crystal; system; functional; ∫(ρ↑ − ρ↓) dV over the atom's Voronoi cell [electrons]
baddeleyite-type hafnium oxide; Sn_Hf–Sc_Hf center, charge 0, spin 1/2, about C1 symmetry, nucleus: Hf with 7 O at 2.04 to 2.23 Å, 2.23 Å from the atom with the most spin; r2SCAN on HSE06 geometries; -0.012
3C-silicon carbide; point defect Mo_Si, 3C polytype, charge +1, spin 1/2, about D2d symmetry, nucleus: Si with 4 C at 1.88 to 1.89 Å, 5.34 Å from the atom with the most spin, mean of 8 alike; DD-PBE0 on HSE06 geometries; 0.000